DFT results

RuO(C6H6)* fragmentation step giving RuO* + C6H6* on an Ru(0001) slab by r2SCAN+rVV10//rev-vdW-DF2 (remark: this method puts whole depositions too far uphill) => reaction energy (each species adsorbed separately) -0.35 eV
pristine Mo(110), reaction [C5H7O2]* + Hf(NMe2)4 → NMe2* + [C5H7O2]Hf(NMe2)3* (Hf(NMe2)4 = tetrakis(dimethylamido)hafnium) at a full inhibitor layer of acetylacetone (enol) (bound by Hacac → C5H7O2* + ½ H2; 3.3 per nm²), 1.54 nm² cell by r2SCAN+rVV10 (remark: not checked against measurements) => reaction energy (from the separated reactants to the adsorbed products) 1.24 eV